DFT-r2SCAN run on GeSi₄C (Imm2) finished: electronic density of states near the Fermi level (within about 0.2 eV) = 0.024 states/eV per atom